Calculated properties

With one-shot HSE06 on r2SCAN+rVV10 orbitals and geometries, we obtain for a free-standing (-111) film of 6 cation layers cut from monoclinic (P21/c) ZrO2 (bare, doped with 1 Nb for Zr and 1 N for O per 44 Å² cell, dopants in the outermost cation layer) (remark: not checked against measurements) a Nb dopant solution energy vs. monoclinic NbON taken in and monoclinic ZrO2 expelled of 0.084 eV per Nb.